{"compound": "TiN(100) with each replaced N exchanged for 3 F, 5.6 per nm², starting from the bare surface", "system": "recoil ejection of F from the surface, kick along the outward normal to the F atom, which has 3 F-Ti bonds to the surface and lies 2.81 Å below the highest atom, 0.71 nm² cell at 0 K, one trajectory after a recoil of 10.77 eV", "method": "r²SCAN molecular dynamics", "instantaneous restoring force experienced by F at time 5.21 fs [eV/Å]": 2.01, "instantaneous restoring force experienced by F at time 10.69 fs [eV/Å]": 3.24, "instantaneous restoring force experienced by F at time 15.65 fs [eV/Å]": 3.91, "instantaneous restoring force experienced by F at time 22.46 fs [eV/Å]": 3.14, "instantaneous restoring force experienced by F at time 30.44 fs [eV/Å]": 1.69, "instantaneous restoring force experienced by F at time 37.9 fs [eV/Å]": 0.93}
{"compound": "initially clean Al(110) surface with F at a coverage of 6.7 × 10¹⁴ cm⁻²", "system": "recoil ejection of F from the surface, kick along the outward normal to the F atom, which has 1 F-Al bond to the surface and is outermost, 0.90 nm² cell at 0 K, one trajectory after a recoil of 8.173 eV", "method": "r²SCAN molecular dynamics", "instantaneous restoring force experienced by F at time 6.17 fs [eV/Å]": 4.53, "instantaneous restoring force experienced by F at time 13.52 fs [eV/Å]": 3.62, "instantaneous restoring force experienced by F at time 21.04 fs [eV/Å]": 2.66, "instantaneous restoring force experienced by F at time 32.37 fs [eV/Å]": 1.32, "instantaneous restoring force experienced by F at time 46.26 fs [eV/Å]": 0.46, "instantaneous restoring force experienced by F at time 59.25 fs [eV/Å]": 0.27}